Simulation summary

With PET-MAD-S 1.6 (machine-learned potential), we obtain for Si incorporated on the Al sublattice in Heusler ScPd2Al (sublattice concentration 1/8) a ΔE_sub of 0.59 eV.
Calculations on a neutral vacant O site (site 1 of 2) in Nb2VO6 in P42/mnm (cell size N_atoms = 36) with DFT (PBEsol) (remark: not the ground state) yield a N(E) within ~0.4 eV of EF of 0.534 states/eV per atom, a spin polarization P close to the Fermi level of 28.49 %, a net spin magnetic moment per cell of 10.37 μB and a largest atomic spin magnetic moment of 1.544 μB.
With HISS, we obtain for CuCo2As2O8 in P-1 a largest atomic spin magnetic moment of 2.695 μB.
Calculations on a (11-20)-oriented surface of Cs2PdTeO6 in P-3m1 (9.6-Å-thick slab) with HSE12s yield an E_vac − E_VBM of 7.50 eV.
Calculations on a (1 1 0)-oriented surface of ScZr4N5 in I4/m (5.1-Å-thick slab) with DFT (PBEsol) (remark: doubtful) yield a workfunction of 2.51 eV.
Calculations on a (1 1 0)-oriented surface of InBN2 in I-42d (7.9-Å-thick slab) with DFT (r2SCAN) yield an E_vac − E_CBM of 4.08 eV.
Calculations on Sn2Ge6S4TeSe3 in Cm with PET-OMat-S (machine-learned potential) yield an incompressibility of 33 GPa.
Calculations on Pd4AgO8 in C2/m with DFT (r2SCAN) yield a N(E) within ~0.4 eV of EF of 0.526 states/eV per atom.
With vdW-DF3-opt1, we obtain for the (11-20) surface of CsZnAs in P-6m2 (8.4 Å film) (remark: doubtful: it includes the strain energy of another functional's geometry) a surface formation energy of 0.42 J/m^2.
With DFT (r2SCAN), we obtain for the (001) surface of Y5SnS4 in I4/m (11.2 Å film) a mean nearest-neighbor separation of 2.750 angstrom, an extent of the slab's atomic coordinates along the surface normal of 9.761 angstrom and a minimum nearest-neighbour distance of 2.662 angstrom.
With hybrid DFT (HSE06), we obtain for a thin (010)-oriented layer of ZrTaC2 (around 9 angstroms thick, outermost tantalum swapped out for tungsten) a calculated band gap of 0.00 eV.
With DFT (PBEsol), we obtain for Fe incorporated on the Mn sublattice (site 1 of 2) in ZnMnSiO5 in P-1 (sublattice concentration 1/4) (remark: not the ground state) a net spin magnetic moment per cell of 13 μB and a largest atomic spin magnetic moment of 2.963 μB.